Simulation summary

Crystal	Space group	Theory	Result
tetragonal KMnSb	P4/nmm	r²SCAN+rVV10	formation energy -0.5 eV/atom
monoclinic Ra2LaNbO6	C2/m	GW (G0W0 from r²SCAN)	computed electronic band gap 4.8 eV
hexagonal Li2PdPt	P6_3/mmc	r²SCAN	D_calc 9.61 g/cm³; decomposition energy (negative if stable) 3 meV/atom; cohesive energy of the solid 3.76 eV/atom; density of states at the Fermi level 0.29 per eV per atom
orthorhombic Ti2TaB4	Pmm2	GGA-PBEsol	bulk resistivity at room temperature 10 μΩ-cm